formula	case	theory	remark	summed spin population Σρ(Al) [electrons]	summed spin population Σρ(Ga) [electrons]	summed spin population Σρ(O) [electrons]
alpha-aluminum(III) oxide	Ga_Al center, defect charge -1, electron spin 1/2, point symmetry ~C3	DD-PBE0 on HSE06 geometries	this charge is never the stable one	0.03	0.45	0.53